Calculated properties

crystal & symmetry & case & theory & remark & result \\
\hline
4H-SiC & P63mc & vanadium (V, which isn't a vacancy) on Si's site, 4H polytype, charge -1, spin 1, on the quasi-cubic site of Si, about C3v symmetry, nucleus: Si with 4 C at 1.85 to 1.91 Å, 3.05 Å from the atom with the most spin, mean of 3 alike & PBEsol on HSE06 geometries & the isotropic part lacks core polarization & isotropic ²⁹Si hyperfine coupling a -22.8 MHz; axial ²⁹Si hyperfine coupling b (A∥ = a + 2b) -0.70 MHz \\
pristine AlN(10$\bar{1}$0) & - & etch step (*F)(*NH)AlF2 → the surface without it + AlF3(g) (AlF3 leaving; once the site has reacted with 3 HF), lateral cell size: 0.93 nm² & rev-vdW-DF2//r2SCAN+rVV10 & not checked against measurements & desorption energy of the gaseous product 3.72 eV \\
Q³ α-cristobalite SiO$_{2}$(101) surface (4.9 SiOH nm⁻²) & - & band of the bend of OH bonded to Hf and Si (one mode per cell) at the reacting site before the step O-HfCl3* + glycol → O-HfCl2(OCH2CH2OH)* + HCl (earlier: HfCl4 binds at O-H and loses Cl as HCl), slab model with a cell area of 1.6 nm² & rev-vdW-DF2 & not checked against measurements & infrared intensity (per cell, field normal to the surface) 110 km/mol \\
hexagonal La$_{2}$O$_{3}$ & P$\bar{3}$m1, #164 & vacancy-F pair (VO–FO), charge -2, spin 3/2, on the O site with 6 La at a mean 2.73 Å and the O site with 4 La at a mean 2.39 Å, about Cs symmetry, nucleus: O with 4 La at 2.30 to 2.43 Å, 2.43 Å from the atom with the most spin, mean of 2 alike & hybrid DFT (HSE06) & the ground state is unsure & principal ¹⁷O hyperfine value (smallest in size) 0.96 MHz; principal ¹⁷O hyperfine value (middle in size) -1.37 MHz; principal ¹⁷O hyperfine value (largest in size) -2.92 MHz; core-polarization part of the isotropic ¹⁷O hyperfine coupling 1.42 MHz \\
Si3 Ti5 & P6$_{3}$/mcm, #193 & interstitial Mg atom (Mg$_\text{i}$) & PBEsol on r2SCAN geometries & not checked against measurements & solution energy (against bulk Mg) 2.66 eV \\
reaction cyclo[CH2CHCHCHCHCH]* → C6H6* + H* on Si/Ti-terminated C54-TiSi2(131) (axes a < b < c) & - & - & harmonic transition-state theory on r2SCAN+rVV10//rev-vdW-DF2 & the same calculation in rev-vdW-DF2 missed its lab check on barriers & log10 of the forward rate constant in s⁻¹ (200 °C) 5.4; log10 of the forward rate constant in s⁻¹ (300 °C) 6.9; log10 of the forward rate constant in s⁻¹ (400 °C) 7.9; log10 of the backward rate constant in s⁻¹ (300 °C, per site at unit coverages) 2.5 \\
a single Cr adatom on Nb(110) & - & - & r2SCAN+rVV10 & this method missed its lab check on barriers & hopping diffusion barrier in the easiest direction 0.200 eV \\
amorphous In-Ga-Zn oxide (In:Ga:Zn = 1:4:1) & - & O atom (bonded to 3 Ga; 3.02 Å from the defect) at an O vacancy (charge +2; the missing O was bonded to 2 Ga and 1 Zn; nearest metals Zn at 2.0 Å, Ga at 2.3 Å, Ga at 2.6 Å, In at 3.0 Å and Ga at 3.7 Å) & LAK on r2SCAN geometries & such values missed their lab check; a learned potential made the glass; includes a lasting rearrangement of the glass & quadrupole coupling C_Q of ¹⁷O 3.74 MHz \\
reaction Ni(CH3CH(CH2)CH3)(tmeda)Cl* → Ni(tmeda)Cl* + CH3CH(CH2)CH3* on Al-terminated NiAl(100) & - & tmeda: tetramethylethylenediamine & harmonic transition-state theory on rev-vdW-DF2 & this method missed its lab check on barriers; no saddle, as the path falls straight to the products; further bonds break past the saddle & log10 of the forward rate constant in s⁻¹ (200 °C) 9.6; log10 of the forward rate constant in s⁻¹ (300 °C) 10.0; log10 of the forward rate constant in s⁻¹ (400 °C) 10.4; log10 of the backward rate constant in s⁻¹ (300 °C, per site at unit coverages) -18.3 \\
a bilayer of SnSSe (S-Sn-Se from the bottom) on SnS2 in AbC CbA stacking & - & sites lettered from the bottom, anions in capitals, strained to a common lattice & rev-vdW-DF2 & not checked against measurements & electrostatic potential step (vacuum above minus below) 323.7 mV \\
zinc-blende GaAs & F-43m & Si on As's site next to a vacancy of As, charge +1, spin 1/2, about Cs symmetry, nucleus: Ga with 1 Si at 2.35 Å and 2 As at 2.42 Å, 4.32 Å from the atom with the most spin & r2SCAN on HSE06 geometries & this charge is never the stable one & net spin on the atom (in its Voronoi cell) 0.073 electrons \\
the reaction Zn(C2H5)F* → ZnF* + C2H5* on Pt(111) & - & - & RPBE//rev-vdW-DF2 & the saddle is mainly another motion than the bond's breaking & activation barrier from the adsorbed reactant 0.20 eV; energy of the transition state relative to the gas-phase reactant 0.00 eV \\
W & Im$\bar{3}$m, #229 & periodically ordered alloy containing 1 In_W per 16 W lattice sites, charge-neutral W$_{15}$In cell with Pm-3m symmetry, uniaxial tensile loading along [100], all other stress components relaxed to zero & DFT-PBEsol & not checked against measurements; earlier instabilities weren't tested & ideal tensile strength (first peak of the true stress) 22.3 GPa; engineering tensile strain at the peak stress 12.5 %; change in the ideal tensile strength from the pure host's -25.1 % \\
cubic Y$_{2}$O$_{3}$ & Ia$\bar{3}$, #206 & Al on the Y site (AlY), 6-fold O-coordinated Y site, mean distance 2.28 Å, total magnetic moment 1 μB for q = +1 and 0 μB for q = 0 & HISS & such barriers missed their lab check, and real ones can be far lower & classical capture barrier from the configuration-coordinate curves (electron capture at charge +1) 2.45 eV; Marcus capture barrier (electron capture at charge +1) 2.39 eV \\
hydroxylated ($\bar{1}$11)-oriented monoclinic HfO$_{2}$ surface with 2.3 × 10¹⁴ terminal and 2.3 × 10¹⁴ bridging OH per cm² & - & band of the bend of OH bonded to two Hf (the 3rd highest in wavenumber of 5 such; 2 modes per cell) at the reacting site after the step O-H* + TiCl4 → O-TiCl3* + HCl, slab model with a cell area of 1.3 nm² & DFT-PBEsol & such values missed their lab check in r2SCAN+rVV10; the product may have lower forms & harmonic wavenumber (intensity-weighted mean) 988 cm-1 \\
the aqueous half-reaction [WO2Cl2(OH)2]²⁻ + H⁺ + e⁻ ⇌ [WOCl2(OH)3]²⁻ & - & - & ωB97M-V/SMD//B3LYP-D4 with no outer waters & this method missed its lab check; the method's mean absolute error on like measurements is 0.49 V & standard reduction potential vs SHE -0.44 V \\
gaseous Sc(NH2)(NEtMe)2⁺ & - & doublet, rearranged, cation of: amidobis(ethylmethylamido)scandium & ωB97X-D3(BJ) & - & shortest Sc-N distance 1.940 Å \\
aqueous-phase hydrolysis of the Ti-O linkage by H$_{3}$O⁺ in the Ti(OH)$_{2}$F-OTi(OH)$_{3}$ cluster representing TiO$_{2}$ & - & 3 more waters included explicitly, 1 mol dm⁻³ etchant, proceeds by hydrolysis & LC-ωPBE-D3(BJ)/SMD//B3LYP-D4 & this method missed its lab check; the metal has fewer neighbors than in many solids, so may react far more easily than its film; the metal may hold too few waters; ωB97M-V's barriers on metals are below measured ones; forms with a further bridge, which can be much lower, were left out & Gibbs energy barrier at 25 °C (largest rise from the reactants or any minimum reached first) 40.0 kJ/mol; log10 of the Eyring rate per bond in s⁻¹ (25 °C, 1 mol/L of etchant) 5.8 \\
Si(100)-(2×1)-H phase with all dimers doubly occupied as H–Si–Si–H & - & band of the antisymmetric C-H stretch of CH2 bonded to C and N (3 modes per cell) at the reacting site after the step Si-H* + Hf(NEt2)4 → Si-Hf(NEt2)3* + HNEt2, slab model with a cell area of 1.2 nm² & r2SCAN+rVV10 & the product may have lower forms & harmonic wavenumber (intensity-weighted mean) 2960 cm-1; anharmonic wavenumber (Morse estimate) 2822 cm-1; harmonic wavenumber with D in place of H 2193 cm-1 \\
S1 Zn1 & F$\bar{4}$3m, #216 & Li substituting for Zn at the S core of a 30° Shockley partial, Burgers vector 1/6⟨112⟩, line along ⟨110⟩, glide plane (111), core structure: glide set, unreconstructed, one defect per 15.2 Å of line & HSE06 on r2SCAN geometries & the same calculation in r2SCAN missed its lab check in Si; the clean core has a lower form, which was corrected for; includes the potential of a charged line, which depends on the cell & binding energy to the dislocation (positive if they attract, Fermi level 1.42 eV above the valence band) 0.68 eV; binding energy to the dislocation (positive if they attract, Fermi level 3.14 eV above the valence band) -0.22 eV \\
B1 P1 & F$\bar{4}$3m, #216 & under uniaxial tension along [110], all other stress components relaxed & HSE06 on r2SCAN geometries & past the first instability in r2SCAN; on a coarse k-mesh that may miss the band edges & band gap (at r2SCAN's highest stress) 0.00 eV \\
amorphous InGaO_x (In/Ga = 1/5) & - & O atom (bonded to 1 In and 2 Ga; 3.73 Å from the defect) at interstitial H (charge -1; as a hydroxyl; nearest metals Ga at 2.3 Å, Ga at 2.7 Å, Ga at 2.7 Å, Ga at 2.7 Å and In at 2.8 Å) & HSE06 on r2SCAN geometries & such values missed their lab check; a learned potential made the glass; metals trap two of the electrons, and in HSE06 such forms are almost never as stable as charge +1; includes a lasting rearrangement of the glass; the sign means little, as η is near 1 & quadrupole coupling C_Q of ¹⁷O -4.68 MHz \\
gaseous Nb(NMe2)2 & - & name: bis(dimethylamido)niobium & binary-encounter-Bethe (BEB) theory on G0W0 levels//ωB97X-D3(BJ) & not checked against measurements & peak total electron-impact ionization cross section 25.1 Å²; electron energy at the peak of the ionization cross section 68 eV \\
elementary step Rh(acac)(CO)$_{2}$* → Rh(CH$_{3}$C(O)CHC(CH$_{2}$)O)(CO)$_{2}$* + H* on CH$_{3}$-precovered Rh(211) (5.6 CH$_{3}$/nm²) & - & 1.78 nm² cell, acac: acetylacetonate & harmonic transition-state theory on r2SCAN+rVV10//rev-vdW-DF2 & the same calculation in rev-vdW-DF2 missed its lab check on clean surfaces' barriers; the slab's lower magnetic state isn't used; may be too fast, as any rise to the separated fragments isn't counted & log10 of the forward rate constant in s⁻¹ (200 °C) 8.9; log10 of the forward rate constant in s⁻¹ (300 °C) 9.5; log10 of the forward rate constant in s⁻¹ (400 °C) 9.9; log10 of the reaction probability per collision from the gas (300 °C, if the layer doesn't block it) 0.0 \\